compound	system	theory	remark	result
V_Si near the interface of HfO2-capped SiO2 on Si(110)	in Si, 4.4 Å from interface 1 (upper Si(110) face in contact with SiO2), site coordinated by 4 Si	HSE06 hybrid DFT	one site in one model; a nearby site is lower; a lower state of another sort isn't counted; this method missed its lab check	vertical CTL (+1 → 0) referenced to the Si VBM 0.58 eV; structural relaxation energy after vertical charging, q = +1 to q = 0 0.56 eV; mass-weighted structural difference between the equilibrium geometries in charge states +1 and 0 9.5 amu^½ Å
a Si vacancy near the interface of Si2N2O on Si(001)	0.9 Å into the Si from interface 2, at a site bonded to 1 N + 1 O + 2 Si	HSE06 hybrid DFT	one site in one model; a broken-symmetry spin state; this method missed its lab check	vertical CTL (+1 → 0) referenced to the Si VBM 0.66 eV; structural relaxation energy after vertical charging, q = +1 to q = 0 0.54 eV; mass-weighted structural difference between the equilibrium geometries in charge states +1 and 0 3.1 amu^½ Å
interstitial K near the interface of Si4O5N2 on Si(001)	0.3 Å into the Si from interface 2, bonded to 1 H + 2 N + 6 O at charge +1, bonded to 1 H + 2 N + 2 O + 2 Si at charge -1	HSE06 hybrid DFT	one site in one model; a metastable level; includes a wider rearrangement of the stack; this method missed its lab check; includes rebonding	vertical CTL (-1 → 0) referenced to the Si VBM 0.94 eV; structural relaxation energy after vertical charging, q = -1 to q = 0 0.15 eV; mass-weighted structural difference between the equilibrium geometries in charge states 0 and -1 3.1 amu^½ Å
near-interface Hf_Si in the HfO2/Si(001) system	1.3 Å into the Si from interface 2, the lower (001) face of Si against HfO2, at a site bonded to 4 Si	HSE06 hybrid DFT	one site in one model; a metastable level; includes a wider rearrangement of the stack	vertical CTL (-1 → -2) referenced to the Si VBM 1.37 eV; structural relaxation energy after vertical charging, q = -1 to q = -2 0.31 eV; vertical CTL (-2 → -1) referenced to the Si VBM 0.64 eV; structural relaxation energy after vertical charging, q = -2 to q = -1 0.41 eV; mass-weighted structural difference between the equilibrium geometries in charge states -1 and -2 5.5 amu^½ Å
O vacancy near the interface of Al2O3 on SiO2 on Si(001)	interface 4 between the lower (001) face of Si and amorphous SiO2, 2.6 Å into the SiO2, 2 Si nearest neighbours	HSE06 hybrid DFT	one site in one model; a metastable level; the defect moves or rebonds away from this site; this method missed its lab check	vertical CTL (+2 → +1) referenced to the Si VBM 0.78 eV; structural relaxation energy after vertical charging, q = +2 to q = +1 0.35 eV; mass-weighted structural difference between the equilibrium geometries in charge states +2 and +1 3.4 amu^½ Å
a Si vacancy near the interface of Al2O3 on Si(001)	4.6 Å into the Si from interface 1, the upper (001) face of Si against Al2O3, at a site bonded to 4 Si	HSE06 hybrid DFT	one site in one model; one charge is only metastable; a nearby site is lower; a lower state of another sort isn't counted; includes a wider rearrangement of the stack; not converged with the cell's size; this method missed its lab check; includes rebonding	vertical CTL (+1 → 0) referenced to the Si VBM 0.45 eV; structural relaxation energy after vertical charging, q = +1 to q = 0 0.60 eV; mass-weighted structural difference between the equilibrium geometries in charge states +1 and 0 11.0 amu^½ Å